amorphous In-Ga-Zn-O (In:Ga:Zn = 1:1:4), O atom (bonded to 1 Ga and 2 Zn; 3.08 Å from the defect) at an O vacancy (charge 0; the missing O was bonded to 4 Zn; nearest metals Zn at 1.6 Å, Zn at 1.7 Å, Zn at 1.8 Å, Zn at 1.8 Å and Ga at 3.5 Å) | HSE06 on r²SCAN geometries (remark: such values missed their lab check; a learned potential made the glass) | quadrupole coupling C_Q of ¹⁷O: 5.73 MHz
amorphous In-Ga-Zn-O (In:Ga:Zn = 4:1:1), O atom (bonded to 4 In at 2.14 to 2.28 Å), quenched structure 7, no defects | LAK on r²SCAN geometries (remark: such values missed their lab check; a learned potential made the glass) | quadrupole coupling C_Q of ¹⁷O: -2.15 MHz
amorphous InGaO_x (In/Ga = 1/1), O atom (bonded to 3 In and 1 Ga; 3.42 Å from the defect) at interstitial H (charge -1; as a hydroxyl; nearest metals Ga at 2.3 Å, Ga at 2.6 Å, In at 2.6 Å, In at 2.9 Å and Ga at 3.1 Å) | r2SCAN (remark: such values missed their lab check; a learned potential made the glass; metals trap two of the electrons, and in HSE06 such forms are almost never as stable as charge +1; includes a lasting rearrangement of the glass) | quadrupole coupling C_Q of ¹⁷O: 1.66 MHz | field-gradient asymmetry η: 0.66
amorphous In-Ga-Zn-O (In:Ga:Zn = 1:2:1), O atom (bonded to 2 Ga and 1 Zn; 3.59 Å from the defect) at an O vacancy (charge 0; the missing O was bonded to 1 In, 1 Ga and 1 Zn; nearest metals Ga at 1.7 Å, In at 1.8 Å, Zn at 1.9 Å, Ga at 3.7 Å and In at 4.0 Å) | HSE06 on r²SCAN geometries (remark: such values missed their lab check; a learned potential made the glass) | quadrupole coupling C_Q of ¹⁷O: 5.13 MHz
amorphous form of InGaZnO₄, O atom (bonded to 2 In and 1 Ga; 2.80 Å from the defect) at interstitial H (charge -1; as H on metal; nearest metals Zn at 1.6 Å, In at 1.9 Å, Zn at 2.5 Å, Ga at 3.5 Å and Ga at 3.5 Å) | HSE06 on r²SCAN geometries (remark: such values missed their lab check; a learned potential made the glass; usually not the lowest form at this charge) | quadrupole coupling C_Q of ¹⁷O: 6.37 MHz
amorphous InZnO_x (In/Zn = 1/5), O atom (bonded to 1 In and 3 Zn; 3.25 Å from the defect) at interstitial H (charge +1; as a hydroxyl; nearest metals In at 2.5 Å, Zn at 2.5 Å, Zn at 2.6 Å, Zn at 2.8 Å and Zn at 2.8 Å) | r2SCAN (remark: such values missed their lab check; a learned potential made the glass; includes a lasting rearrangement of the glass) | quadrupole coupling C_Q of ¹⁷O: -3.41 MHz | field-gradient asymmetry η: 0.35
amorphous InZnO_x (In/Zn = 1/2), O atom (bonded to 2 In and 2 Zn; 3.70 Å from the defect) at interstitial H (charge +1; as a hydroxyl; nearest metals Zn at 2.4 Å, Zn at 2.4 Å, Zn at 2.5 Å, Zn at 2.6 Å and In at 2.8 Å) | HSE06 on r²SCAN geometries (remark: such values missed their lab check; a learned potential made the glass) | quadrupole coupling C_Q of ¹⁷O: -3.44 MHz
amorphous In-Ga-Zn oxide (In:Ga:Zn = 2:1:3), O atom (bonded to 2 Ga and 2 Zn; 3.98 Å from the defect) at an O vacancy holding one H (charge +1; as H on metal; the missing O was bonded to 1 In, 1 Ga and 1 Zn; nearest metals Zn at 1.9 Å, In at 2.2 Å, In at 3.0 Å, Zn at 3.1 Å and Zn at 3.1 Å) | HSE06 on r²SCAN geometries (remark: such values missed their lab check; a learned potential made the glass; includes a lasting rearrangement of the glass) | quadrupole coupling C_Q of ¹⁷O: -4.19 MHz
amorphous In2O3, O atom (bonded to 3 In; 3.75 Å from the defect) at an O vacancy holding one H (charge +1; as H on metal; the missing O was bonded to 4 In; nearest metals In at 2.0 Å, In at 2.3 Å, In at 2.4 Å, In at 2.8 Å and In at 4.0 Å) | r2SCAN (remark: such values missed their lab check; a learned potential made the glass) | quadrupole coupling C_Q of ¹⁷O: 5.56 MHz | field-gradient asymmetry η: 0.60
amorphous InGaO_x (In/Ga = 3/1), O atom (bonded to 2 In and 1 Ga at 1.81 to 2.18 Å), quenched structure 8, no defects | r²SCAN with semicore states (remark: such values missed their lab check; a learned potential made the glass) | quadrupole coupling C_Q of ¹⁷O: 2.97 MHz
amorphous InGaO_x (In/Ga = 1/2), O atom (bonded to 2 In and 1 Ga; 3.45 Å from the defect) at interstitial H (charge -1; as H on metal; nearest metals Ga at 1.5 Å, Ga at 2.8 Å, Ga at 3.0 Å, Ga at 3.3 Å and In at 3.4 Å) | r2SCAN (remark: such values missed their lab check; a learned potential made the glass; usually not the lowest form at this charge) | quadrupole coupling C_Q of ¹⁷O: 6.24 MHz | field-gradient asymmetry η: 0.31
amorphous In-Ga-Zn oxide (In:Ga:Zn = 1:4:1), O atom (bonded to 3 Ga; 3.24 Å from the defect) at interstitial H (charge +1; as a hydroxyl; nearest metals Ga at 2.4 Å, Zn at 2.5 Å, Ga at 3.1 Å, Ga at 3.2 Å and Ga at 3.3 Å) | HSE06 on r²SCAN geometries (remark: such values missed their lab check; a learned potential made the glass; includes a lasting rearrangement of the glass) | quadrupole coupling C_Q of ¹⁷O: 6.57 MHz
amorphous In-Ga-Zn-O (In:Ga:Zn = 2:1:2), O atom (bonded to 1 In, 1 Ga and 1 Zn; 3.12 Å from the defect) at interstitial H (charge -1; as a hydroxyl; nearest metals Zn at 2.5 Å, In at 2.8 Å, In at 3.0 Å, In at 3.1 Å and Zn at 3.2 Å) | LAK on r²SCAN geometries (remark: such values missed their lab check; a learned potential made the glass; metals trap two of the electrons, and in HSE06 such forms are almost never as stable as charge +1) | quadrupole coupling C_Q of ¹⁷O: 4.16 MHz
amorphous Ga-Zn oxide (Ga:Zn = 5:1), O atom (bonded to 3 Ga; 3.14 Å from the defect) at an O vacancy (charge 0; the missing O was bonded to 1 Ga and 2 Zn; nearest metals Ga at 1.5 Å, Zn at 1.6 Å, Zn at 2.5 Å, Ga at 3.2 Å and Ga at 3.5 Å) | r2SCAN (remark: such values missed their lab check; a learned potential made the glass) | quadrupole coupling C_Q of ¹⁷O: 5.91 MHz | field-gradient asymmetry η: 0.47
amorphous InZnO_x (In/Zn = 1/3), O atom (bonded to 1 In and 3 Zn; 3.37 Å from the defect) at an O vacancy (charge +2; the missing O was bonded to 4 Zn; nearest metals Zn at 2.2 Å, Zn at 2.4 Å, Zn at 2.5 Å, Zn at 2.8 Å and Zn at 3.5 Å) | HSE06 on r²SCAN geometries (remark: such values missed their lab check; a learned potential made the glass) | quadrupole coupling C_Q of ¹⁷O: 3.32 MHz
amorphous In-Ga-Zn oxide (In:Ga:Zn = 5:1:3), O atom (bonded to 2 In and 1 Ga at 1.82 to 2.19 Å), defect-free, quenched sample 5 | LAK on r²SCAN geometries (remark: such values missed their lab check; a learned potential made the glass) | quadrupole coupling C_Q of ¹⁷O: 2.61 MHz
amorphous In-Zn oxide (In:Zn = 5:1), O atom (bonded to 2 In and 2 Zn; 2.59 Å from the defect) at an O vacancy (charge +2; the missing O was bonded to 4 In; nearest metals In at 2.3 Å, In at 2.7 Å, In at 2.7 Å, In at 2.8 Å and In at 3.4 Å) | r2SCAN (remark: such values missed their lab check; a learned potential made the glass) | quadrupole coupling C_Q of ¹⁷O: -1.58 MHz | field-gradient asymmetry η: 0.64
amorphous InGaO_x (In/Ga = 1/5), O atom (bonded to 1 In and 2 Ga at 1.85 to 2.16 Å), quenched structure 4, no defects | r²SCAN with semicore states (remark: such values missed their lab check; a learned potential made the glass) | quadrupole coupling C_Q of ¹⁷O: 5.90 MHz
amorphous GaZnO_x (Ga/Zn = 1/5), O atom (bonded to 4 Zn at 1.90 to 2.03 Å), quenched structure 4, no defects | LAK on r²SCAN geometries (remark: such values missed their lab check; a learned potential made the glass) | quadrupole coupling C_Q of ¹⁷O: 2.17 MHz
amorphous Ga-Zn oxide (Ga:Zn = 1:1), O atom (bonded to 1 Ga and 3 Zn; 3.86 Å from the defect) at an O vacancy holding one H (charge -1; as H on metal; the missing O was bonded to 2 Ga and 2 Zn; nearest metals Ga at 1.1 Å, Ga at 1.7 Å, Zn at 2.3 Å, Zn at 2.4 Å and Zn at 3.5 Å) | HSE06 on r²SCAN geometries (remark: such values missed their lab check; a learned potential made the glass; metals trap two of the electrons) | quadrupole coupling C_Q of ¹⁷O: 4.43 MHz
amorphous In-Ga-Zn-O (In:Ga:Zn = 3:1:2), O atom (bonded to 2 In and 2 Zn; 3.49 Å from the defect) at interstitial H (charge +1; as a hydroxyl; nearest metals Zn at 2.3 Å, Zn at 2.5 Å, Zn at 2.8 Å, Ga at 3.1 Å and Zn at 3.1 Å) | r2SCAN (remark: such values missed their lab check; a learned potential made the glass) | quadrupole coupling C_Q of ¹⁷O: -1.86 MHz | field-gradient asymmetry η: 0.57
amorphous In-Ga-Zn-O (In:Ga:Zn = 2:1:1), O atom (bonded to 2 In, 1 Ga and 1 Zn; 3.75 Å from the defect) at an O vacancy (charge 0; the missing O was bonded to 2 In, 1 Ga and 1 Zn; nearest metals Ga at 2.2 Å, Zn at 2.2 Å, In at 2.3 Å, In at 2.6 Å and In at 3.0 Å) | LAK on r²SCAN geometries (remark: such values missed their lab check; a learned potential made the glass; includes a lasting rearrangement of the glass) | quadrupole coupling C_Q of ¹⁷O: -1.96 MHz
amorphous In-Ga-Zn-O (In:Ga:Zn = 3:2:1), O atom (bonded to 3 In and 1 Ga; 2.91 Å from the defect) at an O vacancy (charge +2; the missing O was bonded to 3 In and 1 Ga; nearest metals In at 2.3 Å, In at 2.4 Å, Ga at 2.4 Å, In at 2.5 Å and Ga at 3.7 Å) | HSE06 on r²SCAN geometries (remark: such values missed their lab check; a learned potential made the glass; the sign means little, as η is near 1) | quadrupole coupling C_Q of ¹⁷O: 1.25 MHz
amorphous In-Ga-Zn oxide (In:Ga:Zn = 5:1:6), O atom (bonded to 3 In; 2.98 Å from the defect) at an O vacancy with one H 2.0 Å away (charge -1; as H on metal; the missing O was bonded to 1 In, 1 Ga and 1 Zn; the metals nearest to the vacant site are Zn at 1.6 Å, Ga at 1.7 Å, In at 2.3 Å, Zn at 3.4 Å and In at 3.4 Å) | HSE06 on r²SCAN geometries (remark: such values missed their lab check; a learned potential made the glass; it may ionize in a larger cell; metals trap two of the electrons, and in HSE06 such forms are almost never as stable as charge +1; the sign means little, as η is near 1) | quadrupole coupling C_Q of ¹⁷O: 3.66 MHz